Computed values

bare Cu(111), reaction RuO4 → RuO3* + O* at a full inhibitor layer of aniline (bound by aniline → C6H6N* + ½ H2; 5.4 per nm²), less one molecule per cell,, 1.48 nm² cell, gas at 10 Pa / transition-state theory on rev-vdW-DF2//r²SCAN+rVV10 (remark: not checked against measurements; from a constrained structure, not a true saddle; the adsorbed precursor is ionized, so this holds only at about one per cell; the rate leaves out the wait in a deeper state, so may be far too fast; the top may be a constrained point on the way into the layer; with estimated vibrations) / Arrhenius parameter Ea for the rate constant from the adsorbed state at 250 °C: 1.14 eV / log10 of the forward rate constant from the adsorbed state (s⁻¹) at 250 °C: 1.1
amorphous Al2O3 with 7.2 OH per nm², reaction O-H* + WOCl4 → O-WOCl3* + HCl, 1.11 nm² cell, gas at 10 Pa / transition-state theory on HSE06-D3(BJ)//r²SCAN+rVV10 (remark: r2SCAN+rVV10 missed its lab check on sticking probabilities; a higher saddle may lie on the way; includes a surface proton's move; one patch of a glass that a learned potential made; other bonds change too; the slab has a lower form) / Arrhenius parameter Ea for the rate constant from the adsorbed state at 250 °C: 0.32 eV / log10 of the forward rate constant from the adsorbed state (s⁻¹) at 250 °C: 10.2
dimerized Si(100)-(2×1) surface saturated with one H atom per dimer atom, reaction Si-H* + Mo(NMe2)4 → Si-Mo(NMe2)3* + HNMe2 (Mo(NMe2)4 = tetrakis(dimethylamido)molybdenum), A = 1.18 nm², P = 10 Pa / transition-state theory on optB88-vdW//r²SCAN+rVV10 (remark: r2SCAN+rVV10 missed its lab check on sticking probabilities; a higher saddle may lie on the way; an electron probably moves on adsorption) / Arrhenius parameter Ea for the rate constant from the adsorbed state at 250 °C: 0.75 eV / log10 of the forward rate constant from the adsorbed state (s⁻¹) at 250 °C: 6.1
bare Ru(0001), reaction Hf(NMe2)4 → C8H23HfN4* + H* (by C-H scission; Hf(NMe2)4 = tetrakis(dimethylamido)hafnium) at a full inhibitor layer of trimethylamine (bound by NMe3 → C3H8N* + ½ H2; 3.2 per nm²), 1.57 nm² cell, gas at 10 Pa / transition-state theory on optB88-vdW//r²SCAN+rVV10 (remark: not checked against measurements; with estimated vibrations) / Arrhenius parameter Ea for the rate constant from the adsorbed state at 250 °C: 1.23 eV / log10 of the forward rate constant from the adsorbed state (s⁻¹) at 250 °C: -3.2 / log10 of the reverse rate constant in s⁻¹ at 250 °C: 8.0 / decadic logarithm of the reaction probability per incident molecule at 250 °C: -14.2
amorphous Si3N4 with 4.3 NH2 and 4.3 NH per 100 Å² of surface, reaction [C6H4N3]* + HfCp(NMe2)3 → NMe2* + [C6H4N3]Hf(C5H5)(NMe2)2 (HfCp(NMe2)3 = (cyclopentadienyl)tris(dimethylamido)hafnium) at a full inhibitor layer of benzotriazole (bound by benzotriazole + NH2* → C6H4N3* + NH3; 3.4 per nm²), A = 1.16 nm², P = 10 Pa / transition-state theory on optB88-vdW//r²SCAN+rVV10 (remark: not checked against measurements; from a constrained structure, not a true saddle; its edge-sharing tetrahedra may be unusually reactive; one patch of a glass that a learned potential made; the slab has a lower form; with estimated vibrations) / Arrhenius parameter Ea for the rate constant from the adsorbed state at 250 °C: 4.94 eV / log10 of the forward rate constant from the adsorbed state (s⁻¹) at 250 °C: -36.6 / decadic logarithm of the reaction probability per incident molecule at 250 °C: -47.1
clean tungsten (110) surface, reaction Hf(NMe2)4 → Hf(NMe2)3* + NMe2* (Hf(NMe2)4 = tetrakis(dimethylamido)hafnium) at a full inhibitor layer of trichloro(propyl)silane (bound by Si(nPr)Cl3 → SiC3H7* + 3 Cl*; 1.3 per nm²), A = 1.48 nm², P = 10 Pa / transition-state theory on rev-vdW-DF2//r²SCAN+rVV10 (remark: not checked against measurements; from a constrained structure, not a true saddle; the inhibitors move aside, over an unknown barrier; with estimated vibrations) / Arrhenius parameter Ea for the rate constant from the adsorbed state at 250 °C: 0.38 eV / log10 of the forward rate constant from the adsorbed state (s⁻¹) at 250 °C: 9.2 / log10 of the reverse rate constant in s⁻¹ at 250 °C: 4.0 / log10(forward TOF / s⁻¹) at 250 °C, without the back reaction: 1.5
methylated amorphous SiO2 (a model of SiOCH), with 2.8 Si-CH3 and 1.4 OH per nm², reaction O-H* + butanal → O-(butanal·H)*, 1.45 nm² cell, gas at 10 Pa / transition-state theory on HSE06-D3(BJ)//r²SCAN+rVV10 (remark: r2SCAN+rVV10 missed its lab check on sticking probabilities; one patch of a glass that a learned potential made; the slab may have a lower form) / Arrhenius parameter Ea for the rate constant from the adsorbed state at 250 °C: 1.82 eV / log10 of the forward rate constant from the adsorbed state (s⁻¹) at 250 °C: -5.3 / log10 of the reverse rate constant in s⁻¹ at 250 °C: -3.6 / log10(forward TOF / s⁻¹) at 250 °C, without the back reaction: -10.7
clean molybdenum (110) surface, reaction Si(OH)(OtBu)3 → C12H27O4Si* + H* (by O-H scission; Si(OH)(OtBu)3 = tris(tert-butoxy)(hydroxy)silane), A = 1.12 nm², P = 10 Pa / transition-state theory on rev-vdW-DF2//r²SCAN+rVV10 (remark: this method missed its lab check on sticking probabilities; crowded by its periodic images; the adsorbed molecule has a nearly broken bond; with estimated vibrations) / Arrhenius parameter Ea for the rate constant from the adsorbed state at 250 °C: 0.24 eV / log10 of the forward rate constant from the adsorbed state (s⁻¹) at 250 °C: 10.6
bare TiN(100), reaction [C5H4N]* + Ru(EtCp)2 → EtCp* + [C5H4N]Ru(EtCp)* (Ru(EtCp)2 = bis(ethylcyclopentadienyl)ruthenium) at a full inhibitor layer of pyridine (bound by pyridine → C5H4N* + ½ H2; 4.5 per nm²), less one molecule per cell,, 1.78 nm² cell, gas at 10 Pa / transition-state theory on optB88-vdW//r²SCAN+rVV10 (remark: not checked against measurements; a structure isn't fully relaxed; from a constrained structure, not a true saddle; its electronic state is in doubt; with estimated vibrations) / Arrhenius parameter Ea for the rate constant from the adsorbed state at 250 °C: 5.81 eV / log10 of the forward rate constant from the adsorbed state (s⁻¹) at 250 °C: -42.5
AlN(0001) with a mixed 3:1 NH2:NH3 termination, one group on every top Al atom, reaction N-H* + butanal → N-(butanal·H)*, A = 1.00 nm², P = 10 Pa / transition-state theory on ωB97M-V//r²SCAN+rVV10 (remark: r2SCAN+rVV10 missed its lab check on sticking probabilities; a lower, reacted state exists; the polar slab has an unscreened field) / Arrhenius parameter Ea for the rate constant from the adsorbed state at 250 °C: 0.90 eV / log10 of the forward rate constant from the adsorbed state (s⁻¹) at 250 °C: 2.0 / log10 of the reverse rate constant in s⁻¹ at 250 °C: 10.4 / log10(forward TOF / s⁻¹) at 250 °C, without the back reaction: -5.8
native oxide of molybdenum, modeled as amorphous MoO3 with 4.1 OH per nm², reaction MoOCl4 → MoOCl3* + Cl*, A = 1.46 nm², P = 10 Pa / transition-state theory on HSE06-D3(BJ)//r²SCAN+rVV10 (remark: r2SCAN+rVV10 missed its lab check on sticking probabilities; from a constrained structure, not a true saddle; one patch of a glass that a learned potential made; with estimated vibrations) / Arrhenius parameter Ea for the rate constant from the adsorbed state at 250 °C: 0.83 eV / log10 of the forward rate constant from the adsorbed state (s⁻¹) at 250 °C: 4.4 / log10 of the reverse rate constant in s⁻¹ at 250 °C: 5.5 / log10(forward TOF / s⁻¹) at 250 °C, without the back reaction: -0.1
bare Ir(111), reaction Ru(tmm)(CO)3 → C7H5O3Ru* + H* (by C-H scission; Ru(tmm)(CO)3 = tricarbonyl(trimethylenemethane)ruthenium), 1.02 nm² cell, gas at 10 Pa / transition-state theory on rev-vdW-DF2//r²SCAN+rVV10 (remark: this method missed its lab check on sticking probabilities; the adsorbed molecule has a nearly broken bond; with estimated vibrations) / Arrhenius parameter Ea for the rate constant from the adsorbed state at 250 °C: 0.59 eV / log10 of the forward rate constant from the adsorbed state (s⁻¹) at 250 °C: 7.3